Calculated properties

Q: What does r2SCAN give for the point defect Fe$_\text{i}$ in zirconium nitride ZrN (space group Fm-3m)?
A: The Bader charge of Fe is 0.17 e, the magnetic moment of Fe is 0 μB, the relaxation volume is 15.4 Å³, the shortest Fe-N distance is 1.93 Å and the shortest Fe-Zr distance is 2.03 Å.

Q: What does r2SCAN give for iron on the gold sublattice at the γ$_{us}$ configuration for (111) slip by 1/6[11-2] in Au (space group Fm-3m)?
A: The Bader charge of Fe (on the site nearest the fault plane) is 0.88 e, the distance from Fe to its nearest atom (on the site nearest the fault plane) is 2.792 Å, the Bader charge of Fe (far from the fault) is 0.88 e, the distance from Fe to its nearest atom (far from the fault) is 2.851 Å and the relaxation volume (far from the fault) is -3.5 Å³.

Q: What does r2SCAN give for the point defect Fe$_\text{N}$ in Ti$_2$CN (space group I4$_1$/amd) (atomically ordered alloy)?
A: The Bader charge of Fe is -0.63 e, the magnetic moment of Fe is 0 μB, the relaxation volume is 10.7 Å³, the shortest Fe-Ti distance is 2.05 Å, the shortest Fe-C distance is 2.15 Å and the shortest Fe-N distance is 2.32 Å.

Q: What does r2SCAN give for vacancy-mediated migration of Fe in molybdenum carbide MoC (space group P-6m2) (Mo-site substitutional–vacancy pair, vacancy also on the Mo site)?
A: The Bader charge of Fe (at the transition state) is 0.88 e, the magnetic moment of Fe (at the transition state) is 2.27 μB, the relaxation volume (at the transition state) is -2.3 Å³, the shortest Fe-C distance (at the transition state) is 2.17 Å and the shortest Fe-Mo distance (at the transition state) is 2.80 Å.